{"compound": "hydroxylated anatase TiO₂(001) with 4.7 terminal OH/nm²", "system": "reaction O-H* + Ti(OtBu)4 → O-Ti(OtBu)3* + tBuOH (first ligand exchange), surface cell area 1.28 nm²", "method": "r²SCAN+rVV10", "zero-point correction to the reaction energy (from the separated reactants to the separated products) [eV]": 0.02}
{"compound": "wurtzite-type AlN containing Hf at 6.25% of cation sites and charge-balancing cation vacancies at 2.08% of cation sites", "system": "(0001)-oriented film at 0% biaxial strain, single Al₄₄Hf₃N₄₈ special quasirandom structure, lowest unconstrained polarization-switching path found for 48 formula units", "method": "HSE06 on r²SCAN+rVV10 geometries", "calculated band gap (at the transition state) [eV]": 3.8}
{"compound": "(110)-oriented ZnF₂ surface", "system": "reaction Zn(OiPr)2* → Zn vacancy + Zn(OiPr)2(g) at a top Zn atom (originally bonded to 5 F), surface unit cell of 1.65 nm²", "method": "HSE06-D3(BJ)//r²SCAN+rVV10", "remark": "not checked against measurements; a state may be metastable", "desorption energy of the etch product [eV]": 3.87}
{"compound": "zirconium diboride", "space_group": "P6/mmm", "system": "Na substitutional on Zr", "method": "r²SCAN", "remark": "not checked against measurements; may not be converged with the cell's size", "solution energy (against bulk Na and bulk Zr) [eV]": 4.12}
{"compound": "wurtzite aluminum nitride", "space_group": "P6₃mc", "system": "C substitutional on N adjacent to a Mg substitutional on Al, charge -1, spin 1/2, about C3v symmetry, nucleus: N with 4 Al at 1.88 to 1.92 Å, 2.94 Å from the atom with the most spin, mean of 3 alike", "method": "r²SCAN on HSE06 geometries", "quadrupole coupling eQVzz/h of ¹⁴N [MHz]": 0.11, "net spin on the atom (in its Voronoi cell) [electrons]": 0.041}
{"compound": "amorphous In-Ga-Zn oxide (In:Ga:Zn = 2:1:2)", "system": "O atom (bonded to 1 Ga and 2 Zn; 3.02 Å from the defect) at an O vacancy (charge 0; the missing O was bonded to 1 In and 3 Zn; nearest metals Zn at 1.5 Å, In at 1.9 Å, Zn at 2.3 Å, Zn at 2.5 Å and Zn at 3.7 Å)", "method": "HSE06 on r²SCAN geometries", "remark": "such values missed their lab check; a learned potential made the glass", "quadrupole coupling C_Q of ¹⁷O [MHz]": 5.21}
{"compound": "ordered Hf₀.₅Zr₀.₅O₂", "space_group": "Pc", "system": "Co substitutional on Hf, polar orthorhombic, layer-by-layer Hf/Zr ordering on (001), defect charge -2, total spin 3/2, defect point group ≈ C1", "method": "PBEsol on HSE06 geometries", "net spin on all the Co atoms [electrons]": 2.60, "net spin on all the Hf atoms [electrons]": 0.01, "net spin on all the O atoms [electrons]": 0.36, "net spin on all the Zr atoms [electrons]": 0.02}
{"compound": "hexagonal La2O3", "space_group": "P-3m1", "system": "N on O's site, net spin 1 μB at charge +4 and 2 μB at charge +3, in a metastable form at charge +4", "method": "HSE", "remark": "may be a broken-symmetry spin state; one charge is never the lowest (negative U)", "mass-weighted displacement ΔQ between the charge states (+4/+3) [amu^½ Å]": 3.63, "largest displacement of an atom between the charge states (+4/+3) [Å]": 0.11}
{"compound": "Ge(100)-(2×1) saturated with coadsorbed OH and H (one of each per dimer, OH in a same-side arrangement along the row)", "system": "etch step (*Ge)2(*GeH)Ge(OH) + HBr(g) → (*Ge)(*GeH)GeBr(OH) + *GeH (HBr breaking the Ge-Ge back bond), Ge site (starting bonds O 1.80, Ge 2.44, Ge 2.45, Ge 2.52 Å) whose 2.44 Å bond is broken, cell area 1.28 nm²", "method": "HSE06-D3(BJ)//r²SCAN+rVV10", "remark": "not checked against measurements", "reaction energy (from the separated reactants to the product) [eV]": -0.38}
{"compound": "aqueous cleavage of the Si-O bond of Si(OH)2F-OH by HF2⁻ with NH4⁺", "system": "associative reaction path, 1 M etchant as a preformed complex, 3 added explicit waters", "method": "ωB97M-V/SMD//B3LYP-D4", "remark": "this method missed its lab check", "Gibbs energy of the reactant complex relative to the separated reactants (25 °C) [kJ/mol]": 4.0, "Gibbs energy of the first transition state relative to the separated reactants (Si-F forms and H transfer, 25 °C) [kJ/mol]": 29.4, "Gibbs energy of the first intermediate relative to the separated reactants (adduct, 25 °C) [kJ/mol]": 7.9, "Gibbs energy of the second intermediate relative to the separated reactants (adduct, 25 °C) [kJ/mol]": 20.7, "Gibbs energy of the third transition state relative to the separated reactants (Si-O breaks, 25 °C) [kJ/mol]": 27.2, "Gibbs energy of the product complex relative to the separated reactants (25 °C) [kJ/mol]": -14.8}
{"compound": "MoH2Cp2 adsorbed on Mo(110)", "method": "rev-vdW-DF2", "remark": "this method missed its lab check; an adsorbate's ring lies on the surface, and has nearly left its metal; some starts fell apart, so it may be short-lived", "adsorption energy (negative if bound) [eV]": -4.62, "formation energy (against Mo(s), CH4(g) and H2(g)) [eV]": 7.17}
{"compound": "Hf₀.₂₅Zr₀.₇₅O₂ with the monoclinic P21/c structure, Ga acceptors on 6.25% of the cation sublattice, O-site vacancies (1.56%) providing charge compensation", "system": "zero stress, one Zr₂₃Hf₇Ga₂O₆₃ special quasirandom structure (SQS)", "method": "r²SCAN+rVV10", "remark": "not checked against measurements", "Hill bulk modulus [GPa]": 178, "Hill shear modulus [GPa]": 86}
{"compound": "clean Pt(111)", "system": "ordered monolayer of the sulfonic acid C8H18O3S (R-SO3H → RSO3* + ½ H2, R = octyl), molecular coverage 4.28 nm⁻², 2 per periodic cell", "method": "r²SCAN+rVV10 on rev-vdW-DF2 geometries", "remark": "this kind of calculation missed its lab check; such changes were mostly too negative; includes a rearrangement of the surface", "change in work function on coating [eV]": -1.46}
{"compound": "gaseous TeF6", "system": "name: tellurium hexafluoride", "method": "binary-encounter-Bethe (BEB) theory on G0W0 levels//ωB97X-D3(BJ)", "remark": "not checked against measurements", "total electron-impact ionization cross section at 20 eV [Å²]": 0.808, "total electron-impact ionization cross section at 30 eV [Å²]": 3.82, "total electron-impact ionization cross section at 50 eV [Å²]": 7.33, "total electron-impact ionization cross section at 70 eV [Å²]": 8.93, "total electron-impact ionization cross section at 100 eV [Å²]": 9.75, "total electron-impact ionization cross section at 200 eV [Å²]": 9.13}
{"compound": "amorphous oxide of In and Zn in the atomic ratio 1:5", "system": "In atom (bonded to 6 O at 2.14 to 2.30 Å), pristine, quenched model 4", "method": "LAK on r²SCAN geometries", "remark": "such values missed their lab check, which had only other elements; a learned potential made the glass", "quadrupole coupling C_Q of ¹¹⁵In [MHz]": -87}
{"compound": "BN", "space_group": "F-43m", "system": "O on N's site next to S on N's site, charge 0, Cs symmetry", "method": "RPBE at r²SCAN's lattice", "mean distance from O to 2 B neighbours (for the defect's O) [Å]": 1.464}
{"compound": "the aqueous equilibrium [B(C6H5O2)(OH)2] ⇌ [B(C6H4O2)(OH)2]⁻ + H⁺", "system": "ligand, in any protonation state: catecholate", "method": "ωB97M-V/SMD//B3LYP-D4 with 12 explicit outer waters", "remark": "this method missed its lab check; the method's mean absolute error on like measurements is 1.6 log units", "pKa at 25 °C": 1.2, "standard Gibbs energy of reaction at 25 °C [kJ/mol]": 6.9}
{"compound": "outward diffusion of S at the Al-terminated Al3Ta(110) surface", "system": "1.4 S atoms/nm², from its most stable site 2.15 to 5 Å deep to that on the surface", "method": "RPBE on rescaled rev-vdW-DF2 geometries", "remark": "not checked against measurements; metastable, as a structure with a displaced host atom lies over 1 eV lower; the saddle leads to a state with a displaced host atom; not the effective barrier, as the route passes a lower minimum that would trap the atom", "energy of the saddle point relative to the starting site (without zero-point energy) [eV]": 0.68}
{"compound": "trimolybdenum silicide", "space_group": "Pm3̄n", "system": "S trapped at a vacancy of Mo, S coordination: 6 Mo + 3 Si, incl. E_f of the Mo vacancy, μ_S from S₂(g), μ_Mo from elemental Mo", "method": "r²SCAN", "remark": "not checked against measurements", "solution energy (without zero-point energy) [eV]": 1.56, "solution energy (with zero-point energy) [eV]": 1.58}
{"compound": "first transition state in the aqueous cleavage of the Si-O bond of SiF3-OTi(OH)3 (a cluster model of a silicate of Ti) by water", "system": "3 further explicit waters, in pure water, associative path; at this point: Si-O forms and H transfer", "method": "ωB97M-V/SMD//B3LYP-D4", "Si-O Wiberg bond order (bond to the leaving group)": 0.79, "intrinsic atomic orbital charge on the central Si [e]": 2.01, "intrinsic atomic orbital charge on the leaving O [e]": -0.96, "Si-O Wiberg bond order (forming bond)": 0.41}
{"compound": "aqueous-phase [Sn(SO₄)(OH)(H₂O)₂]−", "system": "distorted seesaw, singlet, ligand bound by 1 sulfuryl O; ligand, in any protonation state: sulfate", "method": "ωB97M-V/SMD//B3LYP-D4 with no outer waters", "Wiberg bond order from Sn to the ligand's sulfuryl O": 0.43, "Wiberg bond order from Sn to hydroxide": 0.66, "lowest Wiberg bond order from Sn to water": 0.20, "highest Wiberg bond order from Sn to water": 0.21}
{"compound": "Cu(hfac)(vtms) adsorbed on Al/Cu-terminated θ-CuAl2(101)", "system": "hfac: hexafluoroacetylacetonate, vtms: vinyltrimethylsilane, SiC5H12", "method": "detailed balance with unit sticking on rev-vdW-DF2", "remark": "this method missed its lab check on binding energies; some starts fell apart, so it may be short-lived", "log10 of the desorption rate constant in s⁻¹ (200 °C)": -4.1, "log10 of the desorption rate constant in s⁻¹ (300 °C)": -0.2, "log10 of the desorption rate constant in s⁻¹ (400 °C)": 2.5}
{"compound": "the aqueous cleavage of the Si-N bond of Si(OH)3-NHSiH3 (a cluster model of silicon nitride) by F⁻", "system": "6 further explicit waters, etchant at 1 mol/L, associative path", "method": "ωB97M-V/C-PCM//B3LYP-D4", "remark": "this method missed its lab check", "Gibbs energy of the product complex relative to the separated reactants (25 °C) [kJ/mol]": -15.1}
{"compound": "hydrogen-terminated silicon (100)-(2×1) with one hydrogen atom at each end of every dimer", "system": "band of the C-C stretch of CH bonded to two C and Ru (mixed with the bend of CH bonded to two C and Ru; the 2nd highest in wavenumber of 3 such; one mode per cell) at the reacting site after the step Si-H* + Ru(EtCp)(dmpd) → Si-Ru(EtCp)* + Hdmpd (dmpd = 2,4-dimethylpentadienyl), 1.2 nm² supercell", "method": "rev-vdW-DF2", "remark": "the product may have lower forms", "harmonic wavenumber [cm-1]": 1385}